Calculated properties

SCAN predicts that cubic carbon dioxide (Pa-3) (remark: doubtful: it includes the strain energy of another functional's geometry) has an energy difference ΔE with respect to the Cmce phase of -8.25 meV/atom.